{"formula": "clean m-HfO2(-111)", "case": "surface Hf atom (bonded to 6 O, and to Si of the adsorbate; 1.1 Å below the adsorbate-free surface's top heavy atom) beside the adsorbed product of the step SiCl3* → SiCl2* + Cl* (earlier: Si2Cl6 dissociates at its bond to SiCl3; SiCl3 = trichlorosilyl), θ = 0.76 nm⁻²", "xc": "r2SCAN ΔSCF on r2SCAN+rVV10 geometries", "remark": "its lab check passed, but had no case like this; the product may have lower forms; less sure for a transition metal in a compound", "ΔE_B(Hf 4f7/2) relative to the substrate line [eV]": -0.01, "Hf 4f7/2 core-level shift excluding final-state screening, relative to the same line of the substrate [eV]": 0.10, "final-state (screening) contribution to the Hf 4f7/2 binding energy shift from the substrate line [eV]": -0.11}